DFT results

Q: What does LDA+SOC give for ZrV2N (P4/nmm)?
A: The density of states within about 0.2 eV of the Fermi energy is 0.850 states/eV per atom.

Q: What does PBEsol give for tetragonal GePRu₂Y (I4mm, No. 107)?
A: The density of states within about 0.2 eV of the Fermi energy is 0.347 states/eV per atom, the isotropic shear modulus μ (Hill approximation) is 91.97 GPa, the VRH Young's modulus is 233.3 GPa, the C11 is 299.1 GPa, the C12 is 125.0 GPa and the C13 is 103.0 GPa.

Q: What does PBEsol give for rhombohedral As₂In₄NP (R3m, No. 160) (-2% strain applied along the [1-100] axis)?
A: The density of states within about 0.2 eV of the Fermi energy is 0.096 states/eV per atom, the elastic strain energy is 1.968 meV/atom and the uniaxial stress (tension positive) is -1.360 GPa.

Q: What does PBEsol+D3(BJ) give for orthorhombic Al₅As₃N₂ (Imm2, No. 44)?
A: The density of states within about 0.2 eV of the Fermi energy is 0.053 states/eV per atom.

Q: What does r2SCAN+SOC give for monoclinic F₂K₃N₄Na (Cm, No. 8)?
A: The density of states within about 0.2 eV of the Fermi energy is 0.442 states/eV per atom.

Task: estimate the AM05 result for TaRuPtCu (Pmmm).
Answer: density of states within about 0.2 eV of the Fermi energy 0.200 states/eV per atom and avg. Fermi velocity vF 4.946 10⁵ m/s

Task: estimate the WC result for cubic Mn-Rh-Pt-Sn compound MnRhPtSn (F-43m, No. 216).
Answer: density of states within about 0.2 eV of the Fermi energy 0.753 states/eV per atom, avg. Fermi velocity vF 4.280 10⁵ m/s, spin polarization ratio near the Fermi energy -28.86 % and max. atomic spin moment ms 3.810 Bohr magnetons

Task: estimate the r2SCAN+SOC result for orthorhombic CuSbTe (Pmn2₁, No. 31).
Answer: density of states within about 0.2 eV of the Fermi energy 0.377 states/eV per atom

Task: estimate the mBEEF result for tetragonal Nb-Ni compound NbNi (P4/mmm, No. 123).
Answer: density of states within about 0.2 eV of the Fermi energy 0.893 states/eV per atom and avg. Fermi velocity vF 4.554 10⁵ m/s

Task: estimate the rVV10 result for rhombohedral Y-Zn-Ni compound Y₂ZnNi₃ (R-3m, No. 166).
Answer: density of states within about 0.2 eV of the Fermi energy 0.701 states/eV per atom

Task: estimate the PBEsol result for tetragonal Ta-Ir-Cu compound TaIr₂Cu (I4/mmm, No. 139).
Answer: density of states within about 0.2 eV of the Fermi energy 0.546 states/eV per atom, avg. Fermi velocity vF 5.275 10⁵ m/s, isotropic shear modulus μ (Hill approximation) 116.6 GPa, VRH Young's modulus 308.6 GPa, C11 391.5 GPa and C12 208.8 GPa

Task: estimate the vdW-DF3-opt2 result for tetragonal Rh-Ir-Al compound RhIr₄Al₅ (P4/mmm, No. 123).
Answer: density of states within about 0.2 eV of the Fermi energy 0.227 states/eV per atom

Task: estimate the N12 result for orthorhombic magnesium mercury oxide MgHg₂O₃ (Immm, No. 71).
Answer: density of states within about 0.2 eV of the Fermi energy 0.181 states/eV per atom

Task: estimate the r2SCAN result for tetragonal CSi₇ (P-4m2, No. 115).
Answer: density of states within about 0.2 eV of the Fermi energy 0.025 states/eV per atom

Q: What does PBEsol give for tetragonal Ta-V-Sn compound TaVSn₂ (I4mm, No. 107) (at a pressure of 2 GPa)?
A: The density of states within about 0.2 eV of the Fermi energy is 0.832 states/eV per atom and the avg. Fermi velocity vF is 3.196 10⁵ m/s.

Q: What does HSE06 give for monoclinic Ti-Mo compound Ti₄Mo (C2/m, No. 12)?
A: The density of states within about 0.2 eV of the Fermi energy is 0.931 states/eV per atom.

Q: What does HSE12s give for orthorhombic Ca-Pd compound Ca₂Pd₃ (Immm, No. 71)?
A: The density of states within about 0.2 eV of the Fermi energy is 0.299 states/eV per atom.

Q: What does r2SCAN+D3(BJ) give for rhombohedral zirconium aluminum oxide Zr₆AlO (R-3, No. 148)?
A: The density of states within about 0.2 eV of the Fermi energy is 0.808 states/eV per atom.

Task: estimate the r2SCAN result for orthorhombic Pd-Ag compound PdAg₅ (Cmmm, No. 65) ((100)-plane biaxial strain: +2.4%).
Answer: density of states within about 0.2 eV of the Fermi energy 0.257 states/eV per atom, elastic strain energy 5.360 meV/atom and ⟨σ∥⟩ (tension positive) 1.957 GPa

Task: estimate the r2SCAN result for B2 RuV ((111)-plane biaxial strain: -1%).
Answer: density of states within about 0.2 eV of the Fermi energy 1.504 states/eV per atom, avg. Fermi velocity vF 3.204 10⁵ m/s, elastic strain energy 3.361 meV/atom and ⟨σ∥⟩ (tension positive) -4.180 GPa

Task: estimate the PBEsol result for rhombohedral Al₄InN₂P₃ (R3m, No. 160).
Answer: density of states within about 0.2 eV of the Fermi energy 0.092 states/eV per atom, isotropic shear modulus μ (Hill approximation) 43.12 GPa, VRH Young's modulus 112.8 GPa, C11 148.7 GPa, C12 61.05 GPa and C13 62.27 GPa

Task: estimate the PBEsol result for tetragonal aluminum cobalt boride AlCoB (P4/nmm, No. 129).
Answer: density of states within about 0.2 eV of the Fermi energy 0.417 states/eV per atom, isotropic shear modulus μ (Hill approximation) 123.3 GPa, VRH Young's modulus 307.2 GPa, C11 331.6 GPa, C12 131.2 GPa and C13 130.0 GPa

Q: What does r2SCAN give for orthorhombic Ta-Mo compound TaMo₅ (Cmmm, No. 65) (at a pressure of 15 GPa)?
A: The density of states within about 0.2 eV of the Fermi energy is 0.458 states/eV per atom.

Q: What does r2SCAN give for TiCu2Al (Fm-3m) (+0.8% biaxial strain in the (001) plane)?
A: The density of states within about 0.2 eV of the Fermi energy is 0.400 states/eV per atom, the avg. Fermi velocity vF is 5.279 10⁵ m/s, the elastic strain energy is 0.547 meV/atom and the ⟨σ∥⟩ (tension positive) is 1.030 GPa.